Computed values

Mn5Si3 (P63/mcm), +2% [11-20] uniaxial strain
functional: DFT-LDA
density of states within about 0.4 eV of the Fermi level: 1.120 states/eV per atom
energy relative to the unstrained cell: 5.220 meV/atom
uniaxial stress, positive in tension: 8.002 GPa

TiVO4 (Pmn21), (001)-plane biaxial strain: +1.5%, cell clamped out of plane
functional: GGA-PBEsol
density of states within about 0.4 eV of the Fermi level: 0.354 states/eV per atom
spin polarisation near the Fermi level: 90.23 %
largest spin moment on one atom: 0.780 μB
energy relative to the unstrained cell: 6.898 meV/atom
mean in-plane stress, positive in tension: 7.283 GPa

PdAu4Cu3Sn4 (C2/m), at a pressure of 1.5 GPa
functional: DFT-LDA
density of states within about 0.4 eV of the Fermi level: 0.313 states/eV per atom

B4N3As (C2/m), constrained to the B4N3P lattice
functional: r2SCAN+SOC
density of states within about 0.4 eV of the Fermi level: 0.139 states/eV per atom

ZrWMo2S8 (Pmm2), +2% uniaxial strain along [100]
functional: PBE+D3(BJ)
remark: doubtful: the average over energy may be far from the value at the Fermi level itself, and can even change the other way
density of states within about 0.4 eV of the Fermi level: 0.305 states/eV per atom

AlB5P6 (Amm2), at 1 GPa
functional: r²SCAN
density of states within about 0.4 eV of the Fermi level: 0.058 states/eV per atom

TiVCo2Si2 (Pmn21)
functional: GGA-PBEsol
density of states within about 0.4 eV of the Fermi level: 0.818 states/eV per atom

Ti2NbVO8 (Immm), -0.8% biaxial strain in the (010) plane
functional: GGA-PBEsol
density of states within about 0.4 eV of the Fermi level: 0.361 states/eV per atom
spin polarisation near the Fermi level: 71.04 %
largest spin moment on one atom: 1.171 μB
energy relative to the unstrained cell: 2.631 meV/atom
mean in-plane stress, positive in tension: -4.917 GPa

Bi4GaAlSb6 (Pm)
functional: GGA-PBE
density of states within about 0.4 eV of the Fermi level: 0.331 states/eV per atom

Sn2Si6C7Ge (P3m1), +0.8% isotropic strain within the (0001) plane
functional: GGA-PBE
density of states within about 0.4 eV of the Fermi level: 0.100 states/eV per atom
mean in-plane stress, positive in tension: 2.649 GPa

NbPt3S6Se2 (P2/m), at a pressure of 8 GPa
functional: DFT-LDA
remark: doubtful
density of states within about 0.4 eV of the Fermi level: 0.370 states/eV per atom

Nb2Mo2Se5Te3 (Pm), +0.8% uniaxial strain along [001]
functional: DFT-LDA
density of states within about 0.4 eV of the Fermi level: 0.442 states/eV per atom

Ca2In (Pnma), (001)-plane biaxial strain: +2%, cell clamped out of plane
functional: PBE+D3(BJ)
density of states within about 0.4 eV of the Fermi level: 0.785 states/eV per atom

Na2Mn3TaO8 (R-3m)
functional: RPBE+U
remark: not the ground state
density of states within about 0.4 eV of the Fermi level: 0.239 states/eV per atom
spin polarisation near the Fermi level: 100 %
largest spin moment on one atom: 3.909 μB

VSi5C6 (P-4m2), under uniaxial strain of +2.25% in the [001] direction, other dimensions fixed
functional: r²SCAN
density of states within about 0.4 eV of the Fermi level: 0.210 states/eV per atom

HfMoSe4 (P-3m1), +1.5% biaxial strain in the (0001) plane
functional: optB88-vdW
density of states within about 0.4 eV of the Fermi level: 0.191 states/eV per atom

HfZr5Ti4Si6 (Amm2), (001)-plane biaxial strain: +3%, cell clamped out of plane
functional: revPBE
density of states within about 0.4 eV of the Fermi level: 0.656 states/eV per atom

WSnS4 (Imma)
functional: rev-vdW-DF2
density of states within about 0.4 eV of the Fermi level: 0.395 states/eV per atom

NiAs2 (Pa-3), constrained to the PtAs2 lattice
functional: r²SCAN
density of states within about 0.4 eV of the Fermi level: 0.345 states/eV per atom

Ni11Ge2Se4 (P4mm), -2.4% isotropic strain within the (001) plane
functional: rev-vdW-DF2
density of states within about 0.4 eV of the Fermi level: 0.660 states/eV per atom
energy relative to the unstrained cell: 10.11 meV/atom
mean in-plane stress, positive in tension: -5.076 GPa

W2Ni3Si Laves phase
functional: GGA-PBE
density of states within about 0.4 eV of the Fermi level: 0.939 states/eV per atom

CSi2 (C2/m)
functional: vdW-DF
density of states within about 0.4 eV of the Fermi level: 0.291 states/eV per atom

HfVSe4 (Pc)
functional: SCAN
density of states within about 0.4 eV of the Fermi level: 0.256 states/eV per atom
spin polarisation near the Fermi level: 65.83 %
largest spin moment on one atom: 1.631 μB

Hf6AlSiC4 (P-6m2)
functional: TPSS
density of states within about 0.4 eV of the Fermi level: 0.261 states/eV per atom

Ti8C5 (R-3m)
functional: r²SCAN
density of states within about 0.4 eV of the Fermi level: 0.472 states/eV per atom

Ge6SiC5 (Cm)
functional: r²SCAN
density of states within about 0.4 eV of the Fermi level: 0.186 states/eV per atom

HfSnO2 (P321), constrained to the HfTiO2 lattice
functional: GGA-PBEsol
density of states within about 0.4 eV of the Fermi level: 0.349 states/eV per atom

Sr3Nb2TiO9 (P-3m1)
functional: GGA-PBEsol
density of states within about 0.4 eV of the Fermi level: 0.216 states/eV per atom

Ni2AuAg (C2/m), ferromagnetic (100) sheets with alternating magnetization
functional: r2SCAN+rVV10
density of states within about 0.4 eV of the Fermi level: 0.910 states/eV per atom
largest spin moment on one atom: 0.731 μB

Sb2Te (Cmce), at a pressure of 6 GPa
functional: GGA-PBEsol
density of states within about 0.4 eV of the Fermi level: 0.421 states/eV per atom

Pd3Ni4 (R-3m), non-spin-polarized
functional: WC
remark: doubtful
density of states within about 0.4 eV of the Fermi level: 1.949 states/eV per atom

ordered W0.5Mo0.5Te2 (Pm), -3% isotropic strain within the (001) plane
functional: PBE+D3(BJ)
density of states within about 0.4 eV of the Fermi level: 0.307 states/eV per atom
energy relative to the unstrained cell: 19.63 meV/atom
mean in-plane stress, positive in tension: -4.565 GPa